Simulation summary

We ran rev-vdW-DF2 on the reaction Ti(CH3CH(CH3)O)3(NH)* → Ti(CH3CH(CH3)O)2(NH)* + CH3CH(CH3)O* on N/Ti-terminated TiN(100) and found that its stretched Ti-O bond length in the TS geometry (bond breaking) is 3.54 Å, its abs(ν_imag) at the TS, rigid slab is 56 1/cm, its Bader charge on the adsorbate in the transition state (net) is -1.20 e and its E_ZPE(TS) − E_ZPE(IS) is -0.01 eV.